DFT results

Formula & Case & Functional & Remark & Result \\
\hline
monoclinic HfO₂ & Tc atom occupying a Hf lattice site, net spin 0 μB at charge -3 and 1 μB at charge -4, in a metastable form at charge -3 & DD-r2SCAN & one charge is never the lowest (negative U); a lower electronic state was found; such barriers missed their lab check, and real ones can be far lower & classical capture barrier from the configuration-coordinate curves (electron capture at charge -3) 0.34 eV; Marcus capture barrier (electron capture at charge -3) 0.33 eV \\
β-Si₃N₄ & N vacancy defect, on the N site with 3 Si neighbours at a mean 1.74 Å, net spin 1 μB at charge 0 and 0 μB at charge -1, in a metastable form at charge 0 & DD-r2SCAN & from an extrapolated curve; such barriers missed their lab check, and real ones can be far lower & classical capture barrier from the configuration-coordinate curves (electron capture at charge 0) 1.22 eV \\
wurtzite GaN & Ga vacancy defect paired with a Sn atom occupying a Ga lattice site, net spin 1 μB at charge -1 and 0 μB at charge -2 & r2SCAN meta-GGA & from an extrapolated curve; such barriers missed their lab check, and real ones can be far lower & classical capture barrier from the configuration-coordinate curves (hole capture at charge -2) 1.12 eV \\